Task: estimate the r²SCAN+rVV10 result for Bi2Se2S in Pnma.
Answer: mass density 7.33 g/cm³, E_hull (compound itself excluded from the hull) 13 meV atom⁻¹ and atomisation energy per atom 3.15 eV atom⁻¹

Q: What does r²SCAN+rVV10 give for triclinic DyAl2PBr6 in #2?
A: The mass density is 3.93 g/cm³ and the E_hull (compound itself excluded from the hull) is 61 meV atom⁻¹.

Q: What does r²SCAN give for rhombohedral CaBe5P4 in #160?
A: The mass density is 2.36 g/cm³, the E_hull (compound itself excluded from the hull) is 66 meV atom⁻¹ and the atomisation energy per atom is 3.99 eV atom⁻¹.

Q: What does r²SCAN+rVV10 give for hexagonal NiSi2S5 in #194?
A: The mass density is 2.98 g/cm³, the E_hull (compound itself excluded from the hull) is 296 meV atom⁻¹, the atomisation energy per atom is 4.14 eV atom⁻¹ and the density of states at the Fermi energy is 0.32 per eV per atom.

Q: What does r²SCAN give for trigonal Th2PON in #156?
A: The mass density is 9.01 g/cm³ and the atomisation energy per atom is 7.15 eV atom⁻¹.

Q: What does r²SCAN give for Tl3HSe2O8 in C2/m?
A: The mass density is 6.35 g/cm³, the E_hull (compound itself excluded from the hull) is 8 meV atom⁻¹ and the atomisation energy per atom is 3.48 eV atom⁻¹.

Q: What does r²SCAN give for tetragonal cobaltous sulfide in #136?
A: The mass density is 4.08 g/cm³, the E_hull (compound itself excluded from the hull) is 65 meV atom⁻¹ and the atomisation energy per atom is 4.29 eV atom⁻¹.
Experiment gives CoS (P63/mmc) a density of 5.95 g/cm³ and a cohesive energy of 4.1 eV per atom.

Q: What does r²SCAN+rVV10 give for Ge2Te in Ama2?
A: The mass density is 5.72 g/cm³, the E_hull (compound itself excluded from the hull) is 55 meV atom⁻¹, the atomisation energy per atom is 3.53 eV atom⁻¹ and the density of states at the Fermi energy is 0.07 per eV per atom.

Task: estimate the r²SCAN+U result for orthorhombic CaV2O5 in #59.
Answer: mass density 3.69 g/cm³ and E_hull (compound itself excluded from the hull) -16 meV atom⁻¹

Q: What does r²SCAN+rVV10 give for Y3BiO6 in P1?
A: The mass density is 6.17 g/cm³, the E_hull (compound itself excluded from the hull) is 38 meV atom⁻¹ and the atomisation energy per atom is 6.52 eV atom⁻¹.

Task: estimate the r²SCAN result for monoclinic calcium zirconium selenide in #11.
Answer: mass density 4.34 g/cm³, E_hull (compound itself excluded from the hull) 66 meV atom⁻¹ and atomisation energy per atom 4.88 eV atom⁻¹

Task: estimate the r²SCAN result for tetragonal BaGa5Si3 in #99.
Answer: mass density 4.70 g/cm³, E_hull (compound itself excluded from the hull) 163 meV atom⁻¹, atomisation energy per atom 3.48 eV atom⁻¹ and density of states at the Fermi energy 0.25 per eV per atom